Calculated properties

r2SCAN meta-GGA predicts that monoclinic Ca<sub>2</sub>TeO<sub>5</sub> (C2/c) has a modulus of elasticity in shear of 60.9 GPa, a Young's modulus (Y) of 154 GPa, a Poisson's ratio (μ) of 0.27, a crystallographic density D<sub>x</sub> of 4.67 g/cc, a bulk modulus of elasticity of 109 GPa and an elastic anisotropy (universal index) of 0.78.